First-principles data

Interstitial Cr in wurtzite AlN in P63mc (charge +3, 3 unpaired electrons) was studied in DFT-r2SCAN, where its distance between Cr and its nearest N neighbour equals 1.93 Å, its Cr–N stretching force constant for the nearest N atom equals 11.2 eV/Å², its distance from Cr to each of its 2nd to 3rd closest N neighbors equals 2.07 Å, its Cr–N stretching force constant for the 2nd to 3rd nearest N atoms equals 4.3 eV/Å², its interatomic distance r between Cr and its 4th–5th closest N atoms equals 2.15 Å and its Cr–N stretching force constant for the 4th to 5th nearest N atoms equals 2.0 eV/Å².